DFT results

cristobalite-type BAsO$_{4}$ (I$\bar{4}$, no. 82), Ge substituting for As, 1 out of 5; PBE; net spin magnetic moment per cell 1 μB; maximum atom-resolved spin moment 0.102 μB
Ni$_{2}$B (I4/mcm, no. 140), Cu substituting for Ni, 1 out of 16; r²SCAN; energy of substitution 0.5 eV
m-Li$_{2}$ZrO$_{3}$, (010) surface plane, slab thickness = 13.6 Å; PBEsol (remark: doubtful: it includes the strain energy of another functional's geometry); surface energy per unit area 2.6 J m-2
NaGaTe₂ (I4/mcm, #140); PET-OMat-S (machine-learned potential); atomic volume 30 Å^3/atom
Li$_{3}$Sb (Fm$\bar{3}$m, no. 225), neutral Li vacancy (next to 8 Li), periodic cell with 32 atoms; LDA (remark: doubtful); net spin magnetic moment per cell 0.002 μB; maximum atom-resolved spin moment 0.000 μB
InGa$_{2}$PAs$_{2}$ (I$\bar{4}$m2, no. 119), (100) surface plane, slab thickness = 4.0 Å; HSE06@PBE; calculated electronic band gap 1.9 eV
Pb2SSe (P4mm), Ag substituting for Pb (next to 2 S and 4 Se), 1 in 16; r²SCAN; energy of substitution 1.6 eV
SnGe (P3m1, no. 156); PBEsol; atomic volume 29 Å^3/atom
Sr2PbO4-type Cd$_{2}$SnO$_{4}$, (010) surface plane, slab thickness = 14.9 Å; PBEsol; surface energy per unit area 1.0 J m-2
AlB$_{3}$N$_{2}$P$_{2}$ (P2$_{1}$/m, no. 11); PBE+D3(BJ); hole effective mass (harmonic mean over directions) 0.464 m0
AlAs; PW91; E$_{form}$ -0.5 eV atom⁻¹ [experiment: formation enthalpy = -116.3 kJ/mol (298.15 K)]
Ag$_{2}$Cu$_{2}$Al (I4mm, no. 107); LDA; DOS within ~0.4 eV of E$_{F}$ 0.264 states/eV per atom
Ca$_{2}$Au$_{2}$Pb (P4/mbm, no. 127), (100) surface plane, slab thickness = 11.9 Å; r²SCAN (remark: doubtful: it includes the strain energy of another functional's geometry); surface energy per unit area 0.9 J m-2
W$_{2}$Mo$_{2}$Ge$_{3}$Si$_{5}$ (Amm2, no. 38); r²SCAN; a-axis lattice constant 9.195 Å; cell length b 4.605 Å; c-axis lattice parameter 7.953 Å
YScAlN$_{3}$ (P3m1, no. 156), (11$\bar{2}$0) surface plane, slab thickness = 8.0 Å; PBEsol; surface energy per unit area 2.3 J m-2
AlInSe2 (P1); r2SCAN+D4; atomic volume 27 Å^3/atom
Ti3Ta3Al2C4 (P3m1), neutral C interstitial, 48-atom cell; PBEsol; DOS within ~0.4 eV of E$_{F}$ 0.346 states/eV per atom
InGaNAs (R3m, no. 160), (11$\bar{2}$0) surface plane, slab thickness = 7.1 Å; PBEsol; calculated electronic band gap 0.2 eV
zinc-blende BP (F$\bar{4}$3m, no. 216), (110) surface plane, slab thickness = 6.4 Å; r2SCAN+D4; surface energy per unit area 2.3 J m-2
Ga$_{2}$AlP$_{3}$ (I$\bar{4}$m2, no. 119), (100) surface plane, slab thickness = 3.9 Å; HSE06@PBE; conduction band minimum below the vacuum level 3.4 eV
TaNb$_{3}$, (110)-cut slab, thickness ≈ 12 Å, Ag substituted for the outermost Nb; PBEsol; DOS within ~0.2 eV of E$_{F}$ 0.991 states/eV per atom
Hf$_{3}$C$_{2}$N (Immm, no. 71), (001) surface plane, slab thickness = 14.5 Å; PBEsol; calculated electronic band gap 0.0 eV
GaAl7N8 (Cm), neutral N vacancy (site 2 of 8), 32-atom cell, from the pure elements; LDA; ΔE$_{f}$ 4.9 eV
SrPtGe$_{3}$ (I4mm, no. 107), (100) surface plane, slab thickness = 9.0 Å; PET-OMat-S (machine-learned potential); surface energy per unit area 0.7 J m-2
InAlN2 (Pmn21), neutral In vacancy, 32-atom cell, from the pure elements; LDA (remark: doubtful: it includes the strain energy of another functional's geometry); ΔE$_{f}$ 6.6 eV
CGeSi$_{14}$ (P$\bar{4}$2m, no. 111), P substituting for Si (site 4 of 5), 1 out of 28; PBE; a-axis lattice constant 5.372 Å; c-axis lattice parameter 10.52 Å; mean distance between the dopant and the closest atom 1.980 Å; relative change in mean atomic volume -0.556 %
chalcopyrite BeSiN$_{2}$ (I$\bar{4}$2d, no. 122), O substituting for N, 1 out of 16; PBEsol; a-axis lattice constant 4.050 Å; c-axis lattice parameter 8.136 Å; average nearest-neighbor distance at the 4-coordinate dopant site 1.853 Å; relative change in mean atomic volume -0.011 %
InGaAsSb (R3m), (11-20) surface, 6.4 Å film; PET-OMat-S (machine-learned potential); surface energy per unit area 0.3 J m-2
matlockite-type YOCl, neutral Cl vacancy, periodic cell with 24 atoms; PBE; average outward relaxation of the first-neighbor shell around the defect -0.037 Å; maximum host-atom displacement 0.178 Å
HfZrN$_{2}$ (P4/mmm, no. 123); PBE; a-axis lattice constant 3.228 Å; c-axis lattice parameter 4.566 Å
BaPb$_{3}$ (R$\bar{3}$m, no. 166), (0001) surface plane, slab thickness = 22.9 Å; PBE (remark: doubtful: it includes the strain energy of another functional's geometry); surface energy per unit area 0.4 J m-2
InAlAs2 (P3m1), (11-20) surface, 8.3 Å film; LDA; conduction band minimum below the vacuum level 3.9 eV